Simulation summary

Calculations on the surface reaction CH₂CHC(CCH)CHC* + O* ⟶ CHCHC(CCH)CHC* + OH* on the Ru(101̄5) slab with RPBE//rev-vdW-DF2 (remark: not checked against measurements) yield a ΔE_rxn (species adsorbed separately) of 0.30 eV. With r2SCAN ΔSCF, we obtain for the S-Se pair (SSi–SeSi) in c-Si (charge +2, atom: Se with 3 Si at 2.40 to 2.41 Å, part of the defect) (remark: such values missed their lab check, which had only other elements; one k-point can split like atoms by about 0.3 eV; less sure, as charge may have moved towards the hole) a Se 3d BE shift referenced to the selenium-on-silicon defect with charge 0 of 0.54 eV and a final-state screening term in ΔE_B(Se 3d) relative to Se_Si(q = 0) of 0.32 eV. Calculations on gaseous N(OH)⁻ (doublet, anion of: hydroxonitrogen) with ωB97X-D3(BJ) (remark: more diffuse functions might bind the anion more; the ion is at best metastable) yield a vibrational wavenumber in the harmonic approximation (mode 1 out of 3, lowest first) of 858 1/cm, a vibrational wavenumber in the harmonic approximation (mode 2 out of 3, lowest first) of 1192 1/cm and a vibrational wavenumber in the harmonic approximation (mode 3 out of 3, lowest first) of 3705 1/cm. With PBE0-D3(BJ)//ωB97X-D3(BJ), we obtain for gaseous TaOCl (name: chlorooxotantalum) (remark: a ground state's spin is unsure; lacks the spin-orbit correction) a S–T gap E_triplet − E_singlet (without ZPVE) of -0.03 eV. Calculations on an O atom (bonded to 2 Ga and 1 Zn; 2.57 Å from the defect) at an O vacancy holding two H (charge +2; as one H on metal and a hydroxyl; the missing O was bonded to 1 Ga and 2 Zn; nearest metals Ga at 2.1 Å, Zn at 2.2 Å, Zn at 2.5 Å, Zn at 3.3 Å and Ga at 3.9 Å) in amorphous InGaZnO4 of low density (5.53 g/cm³) with r2SCAN (remark: not checked against measurements; a learned potential made the glass; without the cell's charged background, about 0.2 eV higher per unit of positive charge; with the core hole its sign may differ) yield a ΔE_B(O 1s, initial state) with respect to the pristine-film O average of -0.13 eV and an initial-state contribution to the O 1s binding energy shift, referenced to the same atom with no defect present of 0.14 eV. With transition-state theory on optB88-vdW//r2SCAN+rVV10, we obtain for the reaction [C2H2N3]* + Mo(CO)6 → [C2H2N3]Mo(CO)5* + CO at a full inhibitor layer of 1,2,4-triazole (bound by triazole + NH2* → C2H2N3* + NH3; 3.4 per nm²) on amorphous Si3N4 with 4.3 NH2 and 4.3 NH per nm² (1.16 nm² cell, gas at 10 Pa) (remark: not checked against measurements; its edge-sharing tetrahedra may be unusually reactive; one patch of a glass that a learned potential made; the slab has a lower form; with estimated vibrations) a log10(r_net / s⁻¹) per site at 150 °C, competing reactions neglected of -5.9, a log10(r_net / s⁻¹) per site at 250 °C, competing reactions neglected of -4.7 and a log10(r_net / s⁻¹) per site at 350 °C, competing reactions neglected of -3.9. Calculations on one N2 molecule in a-SiO₂ (transition state with closest guest–host pair N···O at 2.75 Å, in one cell's bottleneck, bounded by a ring of 9 Si plus 9 O and centred 2.58 Å from the nearest atom of the glass without the guest) with r2SCAN+rVV10 (remark: a learned potential made the glass) yield a harmonic wavenumber ν̃ of the highest-frequency guest mode in a rigid glass matrix of 2500 1/cm, a rigid-host harmonic frequency ω of guest mode 2 (in descending order of frequency) of 200 1/cm, a guest harm. vib. freq. (3rd highest, glass fixed) of 170 1/cm, a harmonic vibrational frequency of the guest's 4th highest mode with the glass atoms frozen of 100 1/cm and a harmonic vibrational frequency of the guest's 5th highest mode with the glass atoms frozen of 70 1/cm. With PBEsol, we obtain for a single Ru adatom on Cu(100) with Sb in a quarter of its top layer (remark: the same calculation in r2SCAN+rVV10 missed its lab check on metal adatoms; the adatom is metastable, as it's lower once it enters or rearranges the surface; the added element's arrangement is assumed) an E_ads (vs. isolated atom, negative = bound) of -4.243 eV. With RPBE//rev-vdW-DF2, we obtain for O₂ on MnP-type RhSi(011), Si-terminated, in the b < a < c axis setting (remark: the same calculation in rev-vdW-DF2 missed its lab check) an E_ads (negative if bound) of -1.65 eV and a formation energy with H₂O(g) and H₂(g) as reference states of 3.07 eV. Calculations on a regular Si-Si bond with added S near the interface of nitrided SiO2 on Si(001) (located in Si, interface 1 at a distance of 1.2 Å) with HISS (remark: one site in one model; shallow levels aren't counted) yield a stable charge state throughout the Si band gap of 0.00 e. With HSE06, we obtain for the Cl-F pair (Cl_C–Fᵢ) in 4H-SiC (ground-state configuration in each charge state) (remark: not checked against measurements) a change in charged-state formation energy at E_F = VBM, q = +1, hydrostatic ΔV/V = -1.5% of 416 meV, a change in charged-state formation energy at E_F = VBM, q = +1, hydrostatic ΔV/V = +1.5% of -407 meV, a formation energy at -2% (001) biaxial strain relative to the unstrained crystal, charge state +1, Fermi level at the valence band maximum of 999 meV, a formation energy at +2% (001) biaxial strain relative to the unstrained crystal, charge state +1, Fermi level at the valence band maximum of -868 meV, an E_form(ε = -1%) − E_form(ε = 0), uniaxial σ ∥ [100], q = +1, E_F = E_V, lowest-energy orientation of 227 meV and an E_form(ε = +1%) − E_form(ε = 0), uniaxial σ ∥ [100], q = +1, E_F = E_V, lowest-energy orientation of -179 meV. Calculations on monolayer Ga₂S₃ in the α-In₂Se₃ structure (relaxed from a polar start, fourfold metal below and sixfold above) with r2SCAN (remark: not checked against measurements) yield a theoretical band gap E_g of 2.2 eV. With transition-state theory on r2SCAN+rVV10, we obtain for (benzene)(1,3-cyclohexadiene)ruthenium adsorbed on amorphous HfO₂ with 6.7 OH/nm² (in-plane cell area 1.19 nm², pressure of the gas 10 Pa) (remark: not checked against measurements; one patch of a glass that a learned potential made) a log10 of the fractional coverage of physisorbed or chemisorbed intact molecules in equilibrium with the gas at 250 °C, not counting reactions of -2.7. Calculations on the reaction Ga* + 3 F* + 3 Al(CH3)3(g) → Ga(CH3)3(g) + 3 AlF(CH3)2(g) at the added Ga atom (originally bonded to 6 F) on GaF₃(011̄2) with an extra GaF₃ formula unit (2.01 nm² surface cell) with r2SCAN+rVV10 (remark: this method missed its lab check on which materials etch) yield a total reaction energy per atom removed of -0.48 eV. With PBE0-D3(BJ)/SMD//B3LYP-D4, we obtain for acid attack by aqueous H₃O⁺ on the silicon nitride model cluster Si(NH₂)F₂-NH₂ with hydrolysis of its Si–N bond (1 M etchant, 3 more waters treated explicitly, associative channel) (remark: this method missed its lab check; in ωB97M-V/SMD it lies below a neighboring minimum, so is no barrier from that side) a Gibbs free energy of TS3 (H transfer) relative to the separated reactants at 25 °C of -36.5 kJ/mol. With r2SCAN+rVV10, we obtain for calcium and hafnium co-doped AlN, hexagonal BN-like polymorph with planarity enforced, 16.7% and 16.7% of cation sites respectively (fully relaxed Al₃₂Ca₈Hf₈N₄₈ supercell, one special quasi-random structure) an effective number of nearest neighbors of Al of 4.3, an average first-shell bond length of Al of 1.973 angstrom, an effective number of nearest neighbors of Ca of 4.8, an average first-shell bond length of Ca of 2.262 angstrom, an effective number of nearest neighbors of Hf of 4.7 and an average first-shell bond length of Hf of 2.097 angstrom. With r2SCAN on HSE06 geometries, we obtain for the N-N pair (NO–NO) in monoclinic Ga₂O₃ (charge +1, spin 1/2, on the O site with 3 Ga at a mean 1.87 Å and the O site with 3 Ga at a mean 1.87 Å, about C2h symmetry, nucleus: Ga with 6 O at 1.93 to 2.08 Å, 3.74 Å from the atom with the most spin, mean of 4 alike) (remark: this charge is never the stable one) a C_Q(⁶⁹Ga) of 11.7 MHz and an atomic spin population (Voronoi partitioning) of 0.000 electrons. Calculations on the gas-phase dissociative electron attachment e⁻ + Mg(thd) → Mg + thd⁻ (thd: 2,2,6,6-tetramethyl-3,5-heptanedionato) with ωB97M-V//ωB97X-D3(BJ) (remark: not checked against measurements) yield a thermochemical reaction threshold ΔE(0 K) of 0.36 eV. Calculations on the reaction Al(MeCp)(CH3)2* → Al(MeCp)(CH3)* + CH3* on Al/Sc-terminated Al3Sc(111) with harmonic transition-state theory on optB88-vdW//rev-vdW-DF2 (remark: the same calculation in rev-vdW-DF2 missed its lab check on barriers) yield a log10 of the forward rate coefficient in s⁻¹ at 200 °C of 7.2, a log10 of the forward rate coefficient in s⁻¹ at 300 °C of 8.1, a log10 of the forward rate coefficient in s⁻¹ at 400 °C of 8.7, a log10 of the reverse rate coefficient in s⁻¹ per surface site at 300 °C, for unit coverages of the reacting species of 8.5 and a log10 of the reactive sticking coefficient at 300 °C of 0.0. Calculations on Sr-doped tetragonal (P42/nmc) ZrO₂ with Sr on 3.12% of cation sites and compensating vacancies on 1.56% of O sites (epitaxially strained to the (111) plane of the polar phase at +1% biaxial strain, in its own lowest-energy orientation, single Zr₃₁SrO₆₃ SQS) with r2SCAN (remark: the same calculation in r2SCAN+rVV10 missed its lab check; the tetragonal cell has distorted in this method) yield an energy relative to the polar o-phase (Pca2_1) film of 18.6 meV per formula unit. Calculations on LuNiSn₄ in Cmmm, #65 (relaxed using the r2SCAN functional, a the shortest axis and b the longest) with r2SCAN + spin-orbit coupling + Boltzmann transport with a constant mean free path (remark: the same calculation in r2SCAN missed its lab check; so anisotropic that a polycrystal's value can lie far from the mean) yield an apparent carrier conc. n_Hall at 295 K (from magnitude of avg. R_H) of 2.48 ×10²² cm⁻³ and a μ_H/λ at 295 K (mean free path λ in nm) of 1.19 cm2/V·s. Calculations on gaseous MnMe(CO)4⁻ (doublet, anion of: tetracarbonyl(methyl)manganese) with ωB97X-D3(BJ) yield a min. Hirshfeld spin pop., single carbonyl ligand of 0.00 and a Hirshfeld spin pop. per CO ligand (max) of 0.14. With optB88-vdW//rev-vdW-DF2, we obtain for the dissociation of adsorbed BCl₃ into adsorbed BCl₂ and Cl on W(110) (remark: the same calculation in rev-vdW-DF2 missed its lab check) a transition-state energy relative to the adsorbed reactant of 0.11 eV and an E_a,app (from the gas-phase reactant) of -1.89 eV. With r2SCAN on HSE06 geometries, we obtain for the H-H pair (Hᵢ–Hᵢ) in rutile TiO₂ in P4₂/mnm, #136 (charge 0, spin 1, about C1 symmetry, nucleus: Ti with 6 O at 1.99 to 2.04 Å, 5.46 Å from the atom with the most spin) an atomic spin population (Voronoi partitioning) of 0.483 electrons. With PBE0-D3(BJ), we obtain for the gas-phase reaction AlHCl2 → AlCl2 + H a d_reactant(Al-H), leaving ligand of 1.561 angstrom, a total Mayer-Wiberg bond order to the leaving ligand of 0.88, a relaxed force constant of the breaking bond of 231 N/m, a Bader charge of the leaving ligand in the reactant of -0.69 e and a ΔE_elec for dissociation into unrelaxed fragments of 344 kJ/mol. With r2SCAN on r2SCAN+rVV10 geometries, we obtain for a surface Mo atom (bonded to O and 10 Mo, and to O and C of the adsorbate; 1.1 Å below the adsorbate-free surface's top heavy atom) beside reacted tricarbonyl(1,3-cyclohexadiene)ruthenium (split into C8H8O2Ru (on Mo and O) and CO (on Mo)) on Mo(110) slab with a p(2×1) array of O adatoms in threefold-coordinated hollows (½ monolayer) (θ = 0.89 nm⁻²) (remark: other products may be lower) a Bader charge on Mo in the ground state of 0.58 e and a Mo Bader charge (core-hole state, incl. hole charge) of 0.14 e. With r2SCAN+rVV10//rev-vdW-DF2, we obtain for the reaction CH3NC(CH3)O* + O* → CH3C(O)NCH2* + OH* on Ir(111) (remark: not checked against measurements) a ΔE_rxn (species adsorbed separately) of 0.13 eV. Calculations on H randomly substituted for C in TiC in Fm3̄m, #225 (c = 12.0/100 per lattice site, or 24% relative to C sites only, static ions, directional average) with LDA + Kubo-Greenwood on PBEsol geometries (remark: not checked against measurements) yield a ρ_res of 202 μΩ cm and a residual resistivity per unit defect concentration of 17 μΩ cm per % of sites. Calculations on the gas-phase reaction Pt(CH3)2(CO)2 → Pt(CO)2 + C2H6 with transition-state theory on r2SCAN-D4//PBE0-D3(BJ) with Lindemann falloff (remark: the same calculation in ωB97M-V missed its lab check on main-group rates) yield a log10 of the rate constant in s⁻¹ at 300 °C in 100 Pa of N₂ of -4.3. With r2SCAN+rVV10, we obtain for a free-standing (110) film of 10 cation layers cut from rock salt (Fm-3m) GaN (bare) (remark: not checked against measurements; it may have no barrier to the lower form; only metastable; the k-mesh can miss a band edge) an ionisation energy I (mean of top and bottom faces) of 4.95 eV, a mean electron affinity of the two faces of 4.57 eV and a theoretical band gap E_g (counting any surface states) of 0.4 eV. With r2SCAN+rVV10, we obtain for the reaction Mo(PhEt)2 → C16H19Mo* + H* (by C-H scission, on the surface's metal atoms; Mo(PhEt)2 = bis(ethylbenzene)molybdenum) at a full inhibitor layer of trimethoxy(propyl)silane (bound by Si(nPr)(OMe)3 → SiC5H13O2* + CH3O*; 1.7 per nm²) on pristine TiN(100) (1.78 nm² supercell) (remark: an unconfirmed saddle) a TS bond length of the reacting C–H pair of 1.73 angstrom, a TS bond length of the reacting H–Ti pair of 2.38 angstrom and a TS bond length of the reacting C–Ti pair of 2.31 angstrom. With r2SCAN, we obtain for an In atom (bonded to 5 O and 1 H; to 5 O without the defect; 1.83 Å from the defect) at interstitial H (charge -1; as H on metal; nearest metals Zn at 1.8 Å, In at 1.8 Å, Ga at 2.6 Å, Zn at 2.9 Å and Zn at 3.0 Å) in amorphous multicomponent oxide with In, Ga and Zn cations in a mole ratio of 1:3:2 (remark: such values missed their lab check, which had only other elements; a learned potential made the glass; usually not the lowest form at this charge) a nuclear quadrupole interaction constant C_Q(¹¹⁵In) of 274 MHz and an electric field gradient asymmetry parameter of 0.80.